At the RPBE//rev-vdW-DF2 level, OH adlayer on the Co/Si-terminated CoSi(100) surface (lateral cell area: 1.17 nm²) (remark: not checked against measurements) shows an average formation energy per adsorbed species at 0.9 per square nanometre, relative to H$_{2}$O and H$_{2}$ in the gas phase of -0.54 eV, an average formation energy per adsorbed species at 3.4 per square nanometre, relative to H$_{2}$O and H$_{2}$ in the gas phase of -0.49 eV and an average formation energy per adsorbed species at 5.1 per square nanometre, relative to H$_{2}$O and H$_{2}$ in the gas phase of -0.45 eV.